1. Ca4NbPS8 [C2/m]: revPBE (remark: doubtful: it includes the strain energy of another functional's geometry) energy of formation -1.26 eV/atom
2. PtNiAl4 [I422]: DFT-PBE energy of formation -0.57 eV/atom
3. AlGa2In3P6 [P3m1]: PET-OMat-S+D3(BJ) (machine-learned potential) energy of formation -0.29 eV/atom
4. CaO4Sn3, 2D sheet: DFT-PBE (remark: doubtful: it includes the strain energy of another functional's geometry) energy of formation -1.56 eV/atom
5. O16Pb3Sn9 [C222]: SCAN (remark: doubtful: it includes the strain energy of another functional's geometry) energy of formation -1.32 eV/atom
6. In2AlAs2Sb [P3m1]: DFT-PBEsol energy of formation -0.17 eV/atom
7. monoclinic BaBiO3 [C2/m]: AM05 energy of formation -1.85 eV/atom
8. Li2TaVO6 [P4/m]: DFT-PBE energy of formation -2.36 eV/atom
9. cubic perovskite caesium magnesium fluoride: PET-MAD-S 1.6 (machine-learned potential) energy of formation -3.48 eV/atom
10. ordered W0.25Mo0.75Se2 [P-6m2]: rVV10+SOC (remark: doubtful: it includes the strain energy of another functional's geometry) energy of formation -0.55 eV/atom
11. ordered ZnS0.5Se0.5 [P3m1]: PET-OMat-S (machine-learned potential) energy of formation -0.75 eV/atom
12. PI3 (phosphorus(III) iodide) [P6_3]: r2SCAN+D3(BJ) energy of formation -0.33 eV/atom; vs experimental value: formation enthalpy = -10.9 kcal/mol (hexagonal, 298 K)
13. ScTi6V [P-6m2]: PET-OMAD-S (machine-learned potential) energy of formation 0.11 eV/atom
14. Ge2NbSi2Zr3 [Pm]: PET-MAD-S 1.6 (machine-learned potential) energy of formation -0.81 eV/atom
15. GeSb3Te7Y [P3m1]: DFT-r2SCAN (remark: doubtful: it includes the strain energy of another functional's geometry) energy of formation -0.42 eV/atom
16. VWCN [Pmn21]: DFT-r2SCAN (remark: doubtful: it includes the strain energy of another functional's geometry) energy of formation -0.68 eV/atom